Simulation summary

- Sc₄In₃N₇ (Imm2, #44), neutral N vacancy (V_N) (site 1 of 7), 28-atom host supercell, chemical potentials taken from the elemental phases: HSE06 (remark: doubtful: it includes the strain energy of another functional's geometry) formation energy E_f 2.51 eV
- Si₂Se, neutral Si-on-Se antisite defect (Si_Se) in a sheet, supercell size: 24 atoms, chemical potential limit: Se-rich: PBEsol formation energy E_f 2.13 eV
- Ti3W5 (C2/m), neutral W vacancy (next to 2 Ti and 12 W), 24-atom cell, Ti-rich: r²SCAN+SOC (remark: doubtful: it includes the strain energy of another functional's geometry) formation energy E_f 4.40 eV
- Ti₅Co₃ (P6₃/mcm, #193), neutral O interstitial defect (Oᵢ), supercell size: 32 atoms, chemical potential limit: Ti-rich: SOGGA (remark: doubtful: it includes the strain energy of another functional's geometry) formation energy E_f -5.87 eV
- Pd₂CuAs (Fm3̄m, #225), neutral Pd-on-As antisite defect (Pd_As), 32-atom host supercell, chemical potentials taken from the elemental phases: vdW-DF3-opt2 (remark: doubtful) formation energy E_f 0.03 eV
- Pb₇S₅Se₂ (R3̄m, #166), neutral Pb vacancy (V_Pb) (site 3 of 4), 42-atom host supercell, chemical potentials taken from the elemental phases: PBEsol formation energy E_f 2.16 eV
- GaAl6As7 (I-4m2), neutral As vacancy (site 2 of 4), 28-atom cell, from the pure elements: LDA (remark: doubtful: it includes the strain energy of another functional's geometry) formation energy E_f 3.92 eV
- Y2Pt5Si2 (P4/mmm), neutral Pt vacancy (next to 2 Si), 36-atom cell, from the pure elements: HSE06 (remark: doubtful: it includes the strain energy of another functional's geometry) formation energy E_f 2.06 eV
- HgSnAs2 (I-42d), neutral Hg-on-As antisite, 32-atom cell, from the pure elements: PET-MAD-S 1.6 (machine-learned potential) formation energy E_f 1.21 eV
- Pt3Ni5GeSi3 (Pm), neutral Pt vacancy (14-fold site), 24-atom cell, from the pure elements: PET-OMat-S (machine-learned potential) (remark: doubtful: a label or description may not fit the structure that was computed) formation energy E_f 1.29 eV
- ordered GaTe₀.₅S₀.₅, neutral S vacancy (V_S) in a sheet, 48-atom host supercell, chemical potentials taken from the elemental phases: HSE06 (remark: doubtful: it includes the strain energy of another functional's geometry) formation energy E_f 3.63 eV
- InGa₃Al₃As₇ (R3m, #160), neutral As-on-Al antisite defect (As_Al) (site 3 of 3), 42-atom host supercell, chemical potentials taken from the elemental phases: r²SCAN+D3(BJ) (remark: doubtful: it includes the strain energy of another functional's geometry) formation energy E_f 2.61 eV
- Na₅InS₄ (P2₁/m, #11), neutral native S interstitial (Sᵢ), 40-atom host supercell, chemical potentials taken from the elemental phases: r²SCAN+rVV10 formation energy E_f 0.58 eV
- hexagonal LaH₃O₃, neutral Li interstitial defect (Liᵢ), 28-atom host supercell, chemical potentials taken from the elemental phases: r²SCAN+D4 (remark: doubtful: it includes the strain energy of another functional's geometry) formation energy E_f 0.61 eV
- Mg2Cd2S3Te (Cmmm), neutral Te vacancy, 32-atom cell, from the pure elements: r²SCAN formation energy E_f 1.44 eV
- Ti₄AlC₂S (P6̄m2, #187), neutral Al vacancy (V_Al), 32-atom host supercell, chemical potentials taken from the elemental phases: r²SCAN formation energy E_f 2.96 eV
- VZn3Ga3 (R-3m), neutral Zn-on-V antisite, 28-atom cell, from the pure elements: r²SCAN formation energy E_f 2.75 eV
- In₄Al₃AsSb₆ (Cm, #8), neutral In vacancy (V_In) (site 2 of 4), 42-atom host supercell, chemical potentials taken from the elemental phases: r²SCAN (remark: doubtful: it includes the strain energy of another functional's geometry) formation energy E_f 2.51 eV
- V₆MnIn (Pm3̄, #200), neutral Mn vacancy (Vac_Mn), 32-atom host supercell, chemical potentials taken from the elemental phases: MACE-MPA-0 (machine-learned potential) formation energy E_f 3.19 eV
- La2YAg (C2/m), neutral Ag interstitial, 32-atom cell, from the pure elements: vdW-DF (remark: doubtful: it includes the strain energy of another functional's geometry) formation energy E_f 0.39 eV
- Ti5Mo5Ge3Si3 (Cm), neutral Ti-on-Mo antisite (4-fold site), 32-atom cell, from the pure elements: PBEsol formation energy E_f -0.91 eV
- ordered Mg₀.₂₅Cd₀.₇₅S₀.₂₅Te₀.₇₅ (R3m, #160), neutral Mg vacancy (V_Mg), 32-atom host supercell, chemical potentials taken from the elemental phases: LDA (remark: doubtful: it includes the strain energy of another functional's geometry) formation energy E_f 3.74 eV
- AuGaTe₂ (P1, #1), neutral Au-on-Ga antisite defect (Au_Ga) (next to 1 Au and 4 Te), 32-atom host supercell, chemical potentials taken from the elemental phases: N12 (remark: doubtful: it includes the strain energy of another functional's geometry) formation energy E_f 1.31 eV
- Ti₅NbAl₂C₄ (P3m1, #156), neutral C vacancy (V_C) (site 4 of 4), 48-atom host supercell, chemical potentials taken from the elemental phases: PBEsol formation energy E_f 2.39 eV